Calculated properties

Calculations on Al₃Ga₂Ag₂ (space group P1̄) with DFT-r2SCAN yield a CIELAB lightness of 91, a CIELAB a* of 1, a CIE 1976 b* coordinate of 0.00 and a chroma in the CIE L*a*b* colour space of 1. Calculations on Al₈Mg (space group I4/mmm) with DFT-r2SCAN yield a CIELAB lightness of 96, a CIELAB a* of 0.00, a CIE 1976 b* coordinate of 0.00 and a chroma in the CIE L*a*b* colour space of 1. Calculations on Ga₂CuPdLa (space group P4/nmm) with DFT-r2SCAN yield a CIELAB lightness of 82, a CIELAB a* of 3, a CIE 1976 b* coordinate of 10 and a chroma in the CIE L*a*b* colour space of 10. Calculations on Pd₂BaSi₂ (space group Cmcm) with DFT-r2SCAN yield a CIELAB lightness of 75, a CIELAB a* of -1, a CIE 1976 b* coordinate of 10 and a chroma in the CIE L*a*b* colour space of 10. With DFT-r2SCAN, we obtain for Au₁₀CaBa (space group Pmmm) a CIELAB lightness of 80, a CIELAB a* of 6, a CIE 1976 b* coordinate of 12 and a chroma in the CIE L*a*b* colour space of 13. With r2SCAN+rVV10, we obtain for Ba2Sn2Sb2P (space group C2/m) a CIELAB lightness of 71, a CIELAB a* of 1, a CIE 1976 b* coordinate of -8 and a chroma in the CIE L*a*b* colour space of 8. With DFT-r2SCAN, we obtain for Au₂NiLa₈ (space group C2/m) a CIELAB lightness of 85, a CIELAB a* of -2, a CIE 1976 b* coordinate of 4 and a chroma in the CIE L*a*b* colour space of 4. With DFT-r2SCAN, we obtain for Cu₄PtY₅ (space group P4/mmm) a CIELAB lightness of 70, a CIELAB a* of 4, a CIE 1976 b* coordinate of 12 and a chroma in the CIE L*a*b* colour space of 12. With DFT-r2SCAN, we obtain for LaSrBa₂O₄ (space group P2/m) a CIELAB lightness of 23, a CIELAB a* of 28, a CIE 1976 b* coordinate of -3 and a chroma in the CIE L*a*b* colour space of 28. With DFT-r2SCAN, we obtain for GaPdNi (space group Pnma) a CIELAB lightness of 79, a CIELAB a* of 1, a CIE 1976 b* coordinate of 6 and a chroma in the CIE L*a*b* colour space of 6. Calculations on ZrSeI (space group Pmmn) with r2SCAN+rVV10 yield a CIELAB lightness of 61, a CIELAB a* of -8, a CIE 1976 b* coordinate of 1 and a chroma in the CIE L*a*b* colour space of 8. Calculations on Ca₂P (space group Fm3̄m) with r2SCAN+rVV10 yield a CIELAB lightness of 51, a CIELAB a* of 4, a CIE 1976 b* coordinate of -2 and a chroma in the CIE L*a*b* colour space of 4. Calculations on IrRh₁₄Mg (space group P4/mmm) with DFT-r2SCAN yield a CIELAB lightness of 92, a CIELAB a* of 0.00, a CIE 1976 b* coordinate of 5 and a chroma in the CIE L*a*b* colour space of 5. With DFT-r2SCAN, we obtain for Sr2Au4Ge3Si (space group P-4m2) a CIELAB lightness of 76, a CIELAB a* of 4, a CIE 1976 b* coordinate of 4 and a chroma in the CIE L*a*b* colour space of 6. Calculations on orthorhombic CoMnSi (space group Pnma) with DFT-r2SCAN yield a CIELAB lightness of 79, a CIELAB a* of -2, a CIE 1976 b* coordinate of 3 and a chroma in the CIE L*a*b* colour space of 3. Calculations on CaLaMg2Au4 (space group R-3m) with DFT-r2SCAN yield a CIELAB lightness of 82, a CIELAB a* of 0.00, a CIE 1976 b* coordinate of 6 and a chroma in the CIE L*a*b* colour space of 6. Calculations on Zr4CuC2N (space group R-3m) with DFT-r2SCAN yield a CIELAB lightness of 76, a CIELAB a* of -6, a CIE 1976 b* coordinate of 6 and a chroma in the CIE L*a*b* colour space of 8. Calculations on Y2PtAuAl4 (space group Amm2) with DFT-r2SCAN yield a CIELAB lightness of 79, a CIELAB a* of 1, a CIE 1976 b* coordinate of 1 and a chroma in the CIE L*a*b* colour space of 1. Calculations on ZnRh₂Sr₃ (space group R3̄c) with DFT-r2SCAN yield a CIELAB lightness of 73, a CIELAB a* of 0.00, a CIE 1976 b* coordinate of 4 and a chroma in the CIE L*a*b* colour space of 4. Calculations on CuIr₂Zr₃ (space group Cmmm) with DFT-r2SCAN yield a CIELAB lightness of 74, a CIELAB a* of 6, a CIE 1976 b* coordinate of 16 and a chroma in the CIE L*a*b* colour space of 17. Calculations on Zn₂Ir (space group Pnma) with DFT-r2SCAN yield a CIELAB lightness of 77, a CIELAB a* of 0.00, a CIE 1976 b* coordinate of 0.00 and a chroma in the CIE L*a*b* colour space of 1. Calculations on In₃Mg₉Sr (space group C2/m) with DFT-r2SCAN yield a CIELAB lightness of 91, a CIELAB a* of 0.00, a CIE 1976 b* coordinate of 0.00 and a chroma in the CIE L*a*b* colour space of 1. Calculations on Bi₃P (space group R3m) with r2SCAN+rVV10 yield a CIELAB lightness of 88, a CIELAB a* of -2, a CIE 1976 b* coordinate of -2 and a chroma in the CIE L*a*b* colour space of 4. With DFT-r2SCAN, we obtain for RhNi₂B (space group Cmcm) a CIELAB lightness of 84, a CIELAB a* of 0.00, a CIE 1976 b* coordinate of 6 and a chroma in the CIE L*a*b* colour space of 6. Calculations on Zr₄MgSe₈ (space group C2/m) with DFT-r2SCAN yield a CIELAB lightness of 67, a CIELAB a* of -6, a CIE 1976 b* coordinate of 13 and a chroma in the CIE L*a*b* colour space of 14. With DFT-r2SCAN, we obtain for Sc2Hf3TiN6 (space group C2/m) a CIELAB lightness of 88, a CIELAB a* of -9, a CIE 1976 b* coordinate of 61 and a chroma in the CIE L*a*b* colour space of 62. With DFT-r2SCAN, we obtain for Zn₃AuLa₂ (space group Pmm2) a CIELAB lightness of 83, a CIELAB a* of -4, a CIE 1976 b* coordinate of 10 and a chroma in the CIE L*a*b* colour space of 10. Calculations on ReTbB₄ (space group Pbam) with DFT-r2SCAN yield a CIELAB lightness of 72, a CIELAB a* of -1, a CIE 1976 b* coordinate of 2 and a chroma in the CIE L*a*b* colour space of 2. With DFT-r2SCAN, we obtain for MoV (space group Imma) a CIELAB lightness of 82, a CIELAB a* of -2, a CIE 1976 b* coordinate of 2 and a chroma in the CIE L*a*b* colour space of 3. Calculations on Sc4Pt3 (space group R-3) with DFT-r2SCAN yield a CIELAB lightness of 74, a CIELAB a* of 6, a CIE 1976 b* coordinate of 11 and a chroma in the CIE L*a*b* colour space of 13. Calculations on Pd₁₂Mg₃Y (space group P4/mmm) with DFT-r2SCAN yield a CIELAB lightness of 78, a CIELAB a* of 1, a CIE 1976 b* coordinate of -4 and a chroma in the CIE L*a*b* colour space of 4. With DFT-r2SCAN, we obtain for Fe₁₇Th₂ (space group R3̄m) a CIELAB lightness of 79, a CIELAB a* of 0.00, a CIE 1976 b* coordinate of 3 and a chroma in the CIE L*a*b* colour space of 3.